orthorhombic Au2 Cd3 Hg2 Rh2 (Cmmm, orthorhombic) was studied in PBEsol, where its calculated density equals 13.84 g/cm^3 and its density of states at the Fermi level equals 0.37 per eV per atom.

Within r2SCAN, rhombohedral Ba3 O9 Re2 (R-3m, rhombohedral) is found to have a calculated density of 7.88 g/cm^3, an energy relative to competing phases of -20 meV/atom, a cohesion energy of 5.85 eV/atom and a density of states at the Fermi level of 0.21 per eV per atom.

When O2 Rb2 (orthorhombic, Immm) is measured, the density is 3.65 g/cm³. Within r2SCAN, hexagonal O2 Rb2 (P-62m, hexagonal) is found to have a calculated density of 4.01 g/cm^3, an energy relative to competing phases of 33 meV/atom and a cohesion energy of 2.87 eV/atom.

Within r2SCAN, rhombohedral Ba6 F42 K1 Si6 Ta1 (R-3, rhombohedral) is found to have a calculated density of 4.51 g/cm^3, an energy relative to competing phases of 10 meV/atom and a cohesion energy of 5.32 eV/atom.

trigonal ordered Mg0.8Cd0.2Te (P3m1, trigonal) was studied in r2SCAN+rVV10, where its calculated density equals 4.18 g/cm^3, its energy relative to competing phases equals 1 meV/atom and its cohesion energy equals 3.04 eV/atom.

In experiments on Ag2 Cd1 Se4 Sn1 (orthorhombic, Cmc21), the density is 5.821 g/cm³ (X-ray density). Within r2SCAN+rVV10, monoclinic Ag2 Cd1 Se4 Sn1 (Pc, monoclinic) is found to have a calculated density of 5.74 g/cm^3, an energy relative to competing phases of 8 meV/atom and a cohesion energy of 3.13 eV/atom.

orthorhombic La12 Pd12 Sn11 Zr1 (Amm2, orthorhombic) was studied in r2SCAN, where its calculated density equals 8.27 g/cm^3, its energy relative to competing phases equals 32 meV/atom, its cohesion energy equals 4.76 eV/atom and its density of states at the Fermi level equals 0.33 per eV per atom.

Within r2SCAN+rVV10, HgF2·H2O (P21) is found to have a calculated density of 6.87 g/cm^3, an energy relative to competing phases of 15 meV/atom and a cohesion energy of 3.03 eV/atom.

tetragonal Bi2 Ga3 La3 O12 (I41/acd, tetragonal) was studied in r2SCAN, where its calculated density equals 6.96 g/cm^3, its energy relative to competing phases equals 117 meV/atom and its cohesion energy equals 5.38 eV/atom.

Within r2SCAN+U+rVV10, rhombohedral Cs1 Cu2 Gd3 O6 (R-3m, rhombohedral) is found to have a calculated density of 6.79 g/cm^3 and an energy relative to competing phases of 61 meV/atom.

tetragonal La2 Sn1 (I4/mmm, tetragonal) was studied in r2SCAN+rVV10, where its calculated density equals 7.00 g/cm^3, its energy relative to competing phases equals 42 meV/atom, its cohesion energy equals 4.69 eV/atom and its density of states at the Fermi level equals 0.47 per eV per atom.

Within r2SCAN+rVV10, tetragonal Cu1 Ga1 Ge2 P4 (I-4, tetragonal) is found to have a calculated density of 4.35 g/cm^3, an energy relative to competing phases of -13 meV/atom and a cohesion energy of 3.93 eV/atom.

Within r2SCAN, cubic Pt1 Zn3 (Pm-3m, cubic) is found to have a calculated density of 11.63 g/cm^3, an energy relative to competing phases of 46 meV/atom, a cohesion energy of 2.92 eV/atom and a density of states at the Fermi level of 0.26 per eV per atom.

Within r2SCAN+U, tetragonal O4 V3 (I41md, tetragonal) is found to have a calculated density of 4.77 g/cm^3 and an energy relative to competing phases of -2 meV/atom.

cubic Ba2 Ca6 Rh1 (Fm-3m, cubic) was studied in r2SCAN+rVV10, where its calculated density equals 2.70 g/cm^3, its energy relative to competing phases equals 13 meV/atom, its cohesion energy equals 2.73 eV/atom and its density of states at the Fermi level equals 1.06 per eV per atom.

tetragonal C4 Hf3 N4 Ta1 Zr4 (I4/mmm, tetragonal) was studied in r2SCAN, where its calculated density equals 10.18 g/cm^3, its energy relative to competing phases equals 21 meV/atom, its cohesion energy equals 7.70 eV/atom and its density of states at the Fermi level equals 0.25 per eV per atom.

trigonal Be2 Ca1 F6 H6 N2 (P-3, trigonal) was studied in r2SCAN+rVV10, where its calculated density equals 2.16 g/cm^3, its energy relative to competing phases equals 9 meV/atom and its cohesion energy equals 4.50 eV/atom.

MnRh2Ir2Ga3 (F-43m) was studied in r2SCAN, where its calculated density equals 12.91 g/cm^3, its energy relative to competing phases equals -4 meV/atom, its cohesion energy equals 5.23 eV/atom and its density of states at the Fermi level equals 0.16 per eV per atom.

Within vdW-DF3-opt2, Tl2Ge5S6 (P21/c) is found to have a calculated density of 5.33 g/cm^3 and an energy relative to competing phases of 44 meV/atom.

tetragonal Bi1 Hf1 Mn1 (P4/nmm, tetragonal) was studied in r2SCAN, where its calculated density equals 10.51 g/cm^3, its cohesion energy equals 3.99 eV/atom and its density of states at the Fermi level equals 0.585 per eV per atom.

Within r2SCAN, NaLiAl2Te4 (I-4) is found to have a calculated density of 3.81 g/cm^3, an energy relative to competing phases of 15 meV/atom and a cohesion energy of 3.20 eV/atom.

Experimentally, Cl1 La1 S1 (orthorhombic, α-CeSI type, Pbca) has a density of 4.16 g/cm³ (X-ray density, X-ray powder diffraction). cubic Cl1 La1 S1 (F-43m, cubic) was studied in r2SCAN+rVV10, where its calculated density equals 4.31 g/cm^3, its energy relative to competing phases equals 55 meV/atom and its cohesion energy equals 5.51 eV/atom.

Within r2SCAN, hexagonal Ge2 N1 V2 (P63/mmc, hexagonal) is found to have a calculated density of 6.64 g/cm^3, an energy relative to competing phases of 132 meV/atom, a cohesion energy of 4.93 eV/atom and a density of states at the Fermi level of 0.52 per eV per atom.

rhombohedral Ag3 Ba1 O12 Ta3 Zn1 (R-3, rhombohedral) was studied in r2SCAN, where its calculated density equals 8.58 g/cm^3, its energy relative to competing phases equals 89 meV/atom, its cohesion energy equals 5.64 eV/atom and its density of states at the Fermi level equals 0.24 per eV per atom.